Calculated properties

Ba2EuO4 (I4/mmm, #139) was studied in r2SCAN meta-GGA, where its barium 5p occupation number per atom equals 5.9, its EF-referenced center of mass of the occupied Ba 5p partial DOS equals -11.39 eV, its europium 5d occupation number per atom equals 1.5, its EF-referenced center of mass of the occupied Eu 5d partial DOS equals -2.66 eV, its europium 4f occupation number per atom equals 6.2 and its EF-referenced center of mass of the occupied Eu 4f partial DOS equals -1.08 eV.
Within r2SCAN meta-GGA, C2HAgN4O2 (P21/c, #14) is found to have a r²SCAN energy gap without spin-orbit interaction of 1.59 eV.
NiBi2 (C2/m, #12) was studied in r2SCAN meta-GGA, where its B0 equals 44 GPa.
Within r2SCAN+U, Y5Mo2O12 (Pmn21, #31) is found to have a B0 of 161 GPa.
SrAuGa2Al (Imm2, #44) was studied in r2SCAN meta-GGA, where its ρλ along the worst axis equals 17.1 ×10⁻¹⁶ Ω m².
Within r2SCAN+U+rVV10, CsScCrCl6 (C2, #5) is found to have a separation of the two highest valence bands in the VBM spin channel of 0.96 eV and an energy distance to the opposite-spin VBM of 2.46 eV.
Within r2SCAN+U, Ba3Fe2WO9 (P-3m1, #164) is found to have an electron DOS mass mde of 5.5 m₀, a NC (300 K) of 3.2e+20 cm⁻³, an energy offset of the next same-spin conduction band of 0.05 eV, a hole effective mass of 1.5 m₀, a density of states effective mass of holes of 4.3 m₀ and a valence-band effective DOS at 300 K of 2.2e+20 cm⁻³.
BaCu2SbAs (P4/nmm, #129) was studied in r2SCAN meta-GGA, where its ε2^inter(3 eV) equals 15 and its ε2^inter(5 eV) equals 7.7.
HgGaAlSe2S2 (C2, #5) was studied in r2SCAN+rVV10, where its E_form equals -0.8 eV/atom.
ordered SrSn0.5Ge0.5 (Amm2, #38) was studied in r2SCAN meta-GGA, where its mean atomic volume equals 32 Å^3/atom.
Ti2CoCu (P4/mmm, #123) was studied in r2SCAN meta-GGA, where its DOS at the Fermi level equals 0.50 per eV per atom.
CuAu3Ga (P-1, #2) was studied in r2SCAN meta-GGA, where its 11 component of the elastic stiffness tensor in Voigt notation equals 173 GPa, its 12 component of the elastic stiffness tensor in Voigt notation equals 110 GPa, its 13 component of the elastic stiffness tensor in Voigt notation equals 133 GPa, its 22 component of the elastic stiffness tensor in Voigt notation equals 178 GPa, its 23 component of the elastic stiffness tensor in Voigt notation equals 138 GPa and its 33 component of the elastic stiffness tensor in Voigt notation equals 148 GPa.
YHf2Cu4Si4 (Immm, #71) was studied in r2SCAN meta-GGA, where its yttrium electric field gradient (Vzz) equals 1.01 ×10²¹ V/m², its EFG asymmetry parameter η at the Y site equals 0.52, its hafnium electric field gradient (Vzz) equals 9.03 ×10²¹ V/m², its EFG asymmetry parameter η at the Hf site equals 0.49, its magnitude of e²qQ/h at the Hf site equals 736 MHz and its highest ν_NQR(Hf) equals 154 MHz.
RbNp3O9 (Pm, #6) was studied in r2SCAN meta-GGA, where its effective mass of electrons equals 1.90 m₀.
Cu3AuF8 (P-1, #2) was studied in r2SCAN meta-GGA, where its E_form equals -1.6 eV/atom.
Within r2SCAN+rVV10, ordered CsI0.625Br0.375 (R-3m, #166) is found to have an average Bader charge of Cs of 0.82 e, an average Bader charge of I of -0.81 e and an average Bader charge of Br of -0.84 e.